Computed values

cubic aluminium antimonide, Be_Al defect, 1E20 defects/cc, defect charge -1, free-carrier scattering off | r²SCAN + T-matrix and Boltzmann transport (remark: this method missed its lab check on dopants that give free carriers; the defect's scattering is probably a little low) | mode-averaged phonon-defect scattering rate at 0.5 THz with only the interatomic force constants (IFCs) perturbed 0.0021 ns⁻¹ | mode-averaged phonon-defect scattering rate at 1 THz with only the interatomic force constants (IFCs) perturbed 0.056 ns⁻¹ | mode-averaged phonon-defect scattering rate at 1.5 THz with only the interatomic force constants (IFCs) perturbed 0.69 ns⁻¹ | mode-averaged phonon-defect scattering rate at 2 THz with only the interatomic force constants (IFCs) perturbed 5.8 ns⁻¹ | mode-averaged phonon-defect scattering rate at 3 THz with only the interatomic force constants (IFCs) perturbed 7.2 ns⁻¹
Ca3Ag2Al7 [R-3m], r2SCAN structure | PBEsol | ρ₀λ product along a (constant mean free path approximation) 13.0 ×10⁻¹⁶ Ω m² | (ρ₀λ)_c, constant mean free path 25.2 ×10⁻¹⁶ Ω m² | product of bulk resistivity and electron mean free path ρ0λ (constant λ, conductivity averaged over directions) 15.5 ×10⁻¹⁶ Ω m²
glassy Al2O3, reaction Al-O + NH3 → Al-NH2 + H-O of one molecule with one Al-O bond, a single typical 1.77 Å bond between the attacked Al (bound to 4 O) and the leaving O (bound to 3 Al, angles to the bond 115° and 118°) | rev-vdW-DF2 on r²SCAN+rVV10 geometries (remark: barely checked against measurements; a learned potential made the glass; other bonds change too; probably about 0.2 eV too low, to judge by coupled cluster on molecules; the search is unsure in glasses with a metal; includes the molecule's move from another atom, where it may react more easily; the attacked bond doesn't fully break; a higher saddle may lie on the way) | ΔE‡ relative to the molecule's lowest minimum beside the bond 1.38 eV
amorphous In-Ga-Zn-O (In:Ga:Zn = 5:1:6), Zn atom (bonded to 5 O; 3.06 Å from the defect) at interstitial H (charge -1; as a hydroxyl; nearest metals In at 2.2 Å, Zn at 2.4 Å, Zn at 2.5 Å, In at 2.5 Å and In at 2.9 Å) | HSE06 on r²SCAN geometries (remark: such values missed their lab check; a learned potential made the glass; metals trap two of the electrons, and in HSE06 such forms are almost never as stable as charge +1; includes a lasting rearrangement of the glass) | ⁶⁷Zn C_Q 12.8 MHz